DFT results

| compound | space group | system | functional | remark | result | measured |
|---|---|---|---|---|---|---|
| RbAg$_{3}$Te$_{2}$ | P$\bar{3}$m1 | neutral silver vacancy, 36-atom supercell, referenced to the pure elements | HSE06 | - | formation energy 1.1 eV | - |
| fluorite-type platinum dialuminide | - | germanium-for-platinum substitution, site fraction 1/16 | SG4 | doubtful | substitution energy E$_{sub}$ 1.7 eV | - |
| Nb8FeCo7Si8 | P-4m2 | far pair | r2SCAN | - | closest separation of the Fe atom pair 5.608 angstrom | - |
| Ni$_{5}$SiSe$_{2}$ | - | neutral nickel-on-selenium antisite defect in a sheet, 32-atom simulation cell | LDA | doubtful | E$_{vac}$ − E$_{F}$ 4.4 eV | - |
| ordered W$_{0.5}$Mo$_{0.5}$S$_{0.5}$Te$_{1.5}$ | P3m1 | bromine-for-sulfur substitution (next to 3 Mo), site fraction 1/6 | SevenNet-l3i5 (machine-learned potential) | doubtful: it includes the strain energy of another functional's geometry | substitution energy E$_{sub}$ 0.5 eV | - |
| Co4PdNi | Amm2 | (110) surface, 4.3 Å film | AM05 | doubtful: it includes the strain energy of another functional's geometry | surface formation energy 2.8 J m-2 | - |
| Bi$_{4}$Sb$_{2}$S$_{2}$Te$_{7}$ | - | two-dimensional crystal | TM | doubtful | electron affinity χ 4.4 eV | - |
| bridgmanite (magnesium metasilicate) | Pnma | - | AM05 | - | theoretical max. energy gap near E$_{F}$ 5.934 eV; theoretical E$_{LUMO}$ − E$_{HOMO}$ 5.934 eV | MgSiO3 (enstatite, Pbca): band gap 8.8 eV (300 K, normal-incidence specular reflectance) |
| Zr3In | P63/mmc | neutral In-on-Zr antisite (site 2 of 2), 32-atom cell | HSE06 | doubtful: the average over energy may be far from the value at the Fermi level itself, and can even change the other way | electronic density of states near the Fermi level (within about 0.4 eV) 0.706 states/eV per atom | - |
| SrRhBi | P2$_{1}$/m | - | HSE06 | doubtful: it includes the strain energy of another functional's geometry | ΔE$_{f}$ -0.7 eV per atom | - |
| BaN$_{3}$Cl(010) surface | P2$_{1}$/m | 4.4-Å-thick slab | BEEF-vdW | doubtful: it includes the strain energy of another functional's geometry | surface formation energy 0.3 J m-2 | - |
| TaCo$_{2}$B$_{4}$(001) surface | Immm | 6.2-Å-thick slab | r2SCAN | - | avg. NN distance r$_{NN}$ 1.933 angstrom; distance between the top and bottom atomic planes of the slab 4.461 angstrom; minimum interatomic distance 1.783 angstrom | - |